tetragonal K2PtH4 [I4/mmm, #139], -0.8% uniaxial deformation along [100] | DFT-PBEsol | cell parameter along the c axis 7.701 Å | mass per unit volume 3.707 g/cm³ | average distance from each atom to its closest neighbor 1.980 Å | shortest center-to-vertex distance in the K coordination polyhedron 2.801 Å | longest K bond length in the first coordination shell 2.808 Å | avg. transverse strain εT 0.216 %
Nb2TiRe [P2/m], +2.4% biaxial strain in the (001) plane | DFT-PBEsol | cell volume per atom 16.6 Å3/atom
SnZnSe2, nanosheet | DFT (LDA) | calculated band-gap energy 1.41 eV
trigonal ScBP2 [P3m1, #156] | DFT (LDA) | calculated band-gap energy 0.00 eV
trigonal SnGe2S3 [P3m1, #156] | DFT-r2SCAN (remark: doubtful: it relaxed to a cell whose proportions differ from the given one's by over 8%) | formation energy from the elements -0.26 eV atom⁻¹
cubic ZrZn3 [Fm-3m, #225] | DFT-PBE | formation energy from the elements -0.15 eV atom⁻¹
Ru2Cu3 [R-3m], -1% biaxial strain in the (0001) plane | LAK | density of states within about 0.2 eV of the Fermi energy 0.732 states/eV per atom
HgZn2O3 [R3], +3.6% biaxial strain in the (0001) plane | DFT-PBEsol | cell length a 5.987 Å | cell parameter along the c axis 16.14 Å | mass per unit volume 7.541 g/cm³ | average distance from each atom to its closest neighbor 2.027 Å | shortest center-to-vertex distance in the Hg coordination polyhedron 2.238 Å | longest Hg bond length in the first coordination shell 2.300 Å
4H-silicon carbide, pressure: 12 GPa | DFT-PBEsol | volume change -4.804 %
hexagonal ordered W0.25Mo0.75Se2 [P-6m2, #187] | PBE+D3(BJ) | cell length a 3.278 Å | cell parameter along the c axis 25.49 Å | mass per unit volume 7.726 g/cm³ | average distance from each atom to its closest neighbor 2.528 Å | shortest center-to-vertex distance in the W coordination polyhedron 2.534 Å | longest W bond length in the first coordination shell 2.534 Å
hexagonal dinickel germanide (Ni2Ge) [P63/mmc, #194], pressure: 3 GPa | DFT (LDA) | density of states within about 0.2 eV of the Fermi energy 0.585 states/eV per atom
rhombohedral Zr2FeNi3 [R-3m, #166] | PET-OMat-S (machine-learned potential) | bulk modulus B0 127 GPa
germanium monosulfide (GeS), nanosheet, in-plane strain: +0.5%, biaxial | DFT-PBE | E_vac − E_CBM 3.33 eV
w-indium nitride | DFT-PBE | mass per unit volume 6.646 g/cm³ | average distance from each atom to its closest neighbor 2.184 Å | cell length a 3.583 Å | cell parameter along the c axis 5.791 Å | average In-site bond length (4 nearest neighbors) 2.187 Å; vs experiment: density 6810 kg/m³ (wurtzite, 300 K), a = 3.548 Å (hexagonal, unstrained)
K2CdF2Cl2 [P4/mmm] | SevenNet-l3i5+D3(BJ) (machine-learned potential) | elastic stiffness c11 58.68 GPa | elastic stiffness c12 14.07 GPa | elastic stiffness c13 5.30 GPa | elastic stiffness c33 22.87 GPa | elastic stiffness c44 -1.57 GPa
hexagonal MgIr6Ga6 [P6/mmm, #191] | DFT (LDA) | density of states within about 0.4 eV of the Fermi energy 0.625 states/eV per atom
rhombohedral InGa2AlSe6 [R3, #146] | DFT-PBE | formation energy from the elements -0.51 eV atom⁻¹
monoclinic MoPAs [Cm, #8], +1.6% uniaxial deformation along [100] | SevenNet-0 (machine-learned potential) | strain energy Es 1.466 meV/atom | tension-positive uniaxial stress 1.798 GPa
orthorhombic SnSi3C2Ge2 [Pmm2, #25] | SCAN | calculated band-gap energy 0.00 eV
Mg2CdZnO4 [P3m1], P3m1 order with 10% unlike pairs | MACE-MPA-0 (machine-learned potential) | formation energy from the elements -2.03 eV atom⁻¹
MnFeCoNi [Pmm2] | MACE-MPA-0 (machine-learned potential) (remark: not the ground state) | G_VRH 72.19 GPa | polycrystalline Young's modulus (Hill) 182.5 GPa | Poisson's ratio (Hill) 0.264 | speed of sound (longitudinal, polycrystalline) 5.216 km/s | transverse elastic wave velocity in the polycrystal 2.955 km/s | Debye temperature derived from elastic moduli 433.8 K; vs experiment: MnFeCoNi (Fm-3m): shear modulus 77 GPa (polycrystal), Poisson's ratio 0.22 (polycrystal)
orthorhombic ordered Ge0.25Si0.75O2 [Immm, #71], ε_biax = +2.25% in the (001) plane | MACE-MPA-0 (machine-learned potential) | cell volume per atom 8.8 Å3/atom
trigonal YInN2 [P3m1, #156] | DFT-PBEsol | low-frequency dielectric constant 41.8
trigonal PbGe2Se3 [P-3m1, #164], ε_biax = -0.8% in the (0001) plane | DFT (LDA) | strain energy Es 1.000 meV/atom | mean in-plane stress σ∥ (positive = tensile) -0.878 GPa
trigonal Pt2Co3AgAl6 [P-3m1, #164] | DFT-PBE | density of states within about 0.4 eV of the Fermi energy 0.503 states/eV per atom | near-EF spin polarization -3.94 % | largest local magnetic moment (spin contribution) 1.000 μB
trigonal In3GaSe3S [P3m1, #156], pressure: 2 GPa | rVV10 | lowest zone-center optical phonon frequency (negative if imaginary) 23.74 cm^-1
beta-dipotassium carbonate, +1.5% [010] uniaxial strain, lateral dimensions fixed | DFT-PBE | strain energy Es 0.653 meV/atom | tension-positive uniaxial stress 1.003 GPa
Au2BaSnO4 [P-3m1] | MACE-MPA-0 (machine-learned potential) | G_VRH 16.79 GPa | polycrystalline Young's modulus (Hill) 45.57 GPa | elastic stiffness c11 62.67 GPa | elastic stiffness c12 29.66 GPa | elastic stiffness c13 49.19 GPa | elastic stiffness c33 160.7 GPa
Pb8SSe4Te3 [P3m1] | r²SCAN0 | calculated smallest direct gap 2.273 eV
monoclinic WMoS2Se2 [Pm, #6], ε_biax = +2% in the (001) plane | DFT (LDA) (remark: doubtful: it includes the strain energy of another functional's geometry) | strain energy Es 22.67 meV/atom
monoclinic NbMoN2 [Cm, #8], ε_biax = -2% in the (001) plane | DFT-PBEsol | density of states within about 0.4 eV of the Fermi energy 0.371 states/eV per atom | strain energy Es 20.35 meV/atom | mean in-plane stress σ∥ (positive = tensile) -16.01 GPa
hexagonal TlCuI3 [P63/mmc, #194] | PW91 | density of states within about 0.2 eV of the Fermi energy 0.618 states/eV per atom